With DFT-r2SCAN, we obtain for Ca3NbO6 (P21/c) (remark: In frozen waves, with the same functional and other k-points, the mode nearest to the one at 319i cm⁻¹ lies at 286i, so that frequency is doubtful; In frozen waves, with the same functional and other k-points, the mode nearest to the one at 130i cm⁻¹ lies at 113i, so that frequency is doubtful) a percent change of axes for 1 percent of volume (a) of 0.28, a percent change of axes for 1 percent of volume (b) of 0.22 and a percent change of axes for 1 percent of volume (c) of 0.47.

Calculations on BaTb2O4 (Pnma) with DFT-r2SCAN yield a volume of 15.8 Å³/atom.

Calculations on SrGd2O4 (Pnma) with DFT-r2SCAN yield a rms displacement along one axis at 0 K (Sr) of 0.041 Å, a rms displacement along one axis at 0 K (Gd) of 0.031 Å and a rms displacement along one axis at 0 K (O) of 0.059 Å.

With r2SCAN + spin-orbit coupling, we obtain for conduction-band electrons in LaAsTe (Pnma) (remark: The undoped crystal's own electrons and holes change the coefficient by 10 μV/K or more up to 10¹⁸ per cm³ at 300 K, up to 10¹⁹ at 600 K and up to 10²⁰ at 900 K, and the second set's often at heavier doping and lower temperature too. Those values hang on the gap, and on giving electrons and holes the same relaxation time. r2SCAN usually makes a gap too narrow. HSE06 gives these bands a gap of 0.39 eV) a Seebeck coefficient at 300 K (doping 1e+18 per cm³) of -326 μV/K, a Seebeck coefficient at 300 K (doping 1e+19 per cm³) of -178 μV/K, a Seebeck coefficient at 300 K (doping 1e+20 per cm³) of -67 μV/K and a Seebeck coefficient at 300 K (doping 1e+21 per cm³) of -34 μV/K.